Calculated properties

formula & system & theory & Wiberg bond order of the Ti–F bond being formed \\
\hline
second TS in the Ti-O bond-breaking reaction of the TiO$_2$ model cluster Ti(OH)$_2$F-OTi(OH)$_3$ with HF$_2$⁻(aq) & 3 further explicit waters, etchant at 1 mol/L, a path on which the metal first binds the new group; at this point: Ti-F forms & ωB97M-V/SMD//B3LYP-D4 & 0.06 \\